Computed values

| Crystal | Symmetry | Case | Theory | Remark | Result |
|---|---|---|---|---|---|
| diamond cubic silicon | #227 | defect pair of Pt on a lattice site and interstitial O, net spin 0 μB at charge 0 and 1 μB at charge -1 | HISS | - | mass-weighted structural difference ΔQ = (Σ m_i ΔR_i²)^½ between charge states 0 and -1 1.71 amu^½ Å; max. atomic displacement, 0/-1 0.10 Å |
| InGaZnO4 | P2/m | Zn on Ga's site next to a vacancy of Ga, with its cations ordered, net spin 1 μB at charge -1 and 0 μB at charge -2 | r²SCAN | one charge is never the lowest (negative U); the spin is unsure; the pair isn't bound at some charges | mass-weighted structural difference ΔQ = (Σ m_i ΔR_i²)^½ between charge states -1 and -2 6.24 amu^½ Å; max. atomic displacement, -1/-2 0.61 Å |